DFT results

Within PET-OMat-S (machine-learned potential), Sr$_2$PdO$_3$ (#71) (remark: without LO-TO splitting) is found to have a highest zone-center phonon of 593 cm-1.
Experiment gives Si (R-3) a bulk modulus of 108 GPa (Si-XII (r8), pressure derivative fixed at 5, compression). R8 Si (R-3) was studied in DFT (PBE), where its bulk modulus equals 80 GPa.
Within DFT (PBE), BiSeCl (#62) (remark: without LO-TO splitting) is found to have a highest zone-center phonon of 210 cm-1.
Within PW91, NiAl$_7$ (#65) (under uniaxial strain of -3% in the [100] direction) is found to have a density of states within about 0.2 eV of the Fermi level of 0.399 states/eV per atom.
Within SCAN, Li4Na2HgPb (P4/mmm) is found to have a density of states within about 0.2 eV of the Fermi level of 0.438 states/eV per atom.
SrAl$_2$TaO$_6$ (#123) (at 2 GPa) was studied in DFT (PBE), where its density of states within about 0.2 eV of the Fermi level equals 0.187 states/eV per atom.
NiCu4 (R-3m) (-1.2% uniaxial strain along [0001]) was studied in DFT (PBEsol), where its volume equals 11.0 Å³/atom.
MgZnPI (P3m1) was studied in SevenNet-0 (machine-learned potential) (remark: without LO-TO splitting), where its highest zone-center phonon equals 342 cm-1.